First-principles data

* CuAu-ordered InGaP2 in P-4m2, +1% biaxial strain in the (001) plane: LDA mean atomic volume 22 Å³/atom
* LuPb2AsO6 in P4/mmm: revTPSS (remark: doubtful: it includes the strain energy of another functional's geometry) enthalpy of formation -1.6 eV/atom
* ZrWMo intermetallic in Imma, -0.5% biaxial strain in the (001) plane: MACE-MPA-0 (machine-learned potential) mean atomic volume 18 Å³/atom
* TaNb2WRu2 in P4mm: r2SCAN enthalpy of formation -0.3 eV/atom
* Ga8P3As2Sb3 in Pm, -1.2% biaxial strain in the (100) plane: LDA E<sub>strain</sub> 3.438 meV atom⁻¹, mean biaxial stress (tension positive) -1.997 GPa
* SrAl2SnO6 in P4/mmm: MACE-MPA-0 (machine-learned potential) (remark: without LO-TO splitting) highest optical phonon frequency at Γ 709 1/cm
* FeMg<sub>3</sub>O<sub>8</sub>Si<sub>2</sub> in Pmc2<sub>1</sub>, +2.25% uniaxial strain along [010]: r2SCAN magnetic moment per atom 0.3 μB/atom
* In<sub>4</sub>NSb<sub>3</sub> in P-4m2: PBEsol (remark: without LO-TO splitting) highest optical phonon frequency at Γ 293 1/cm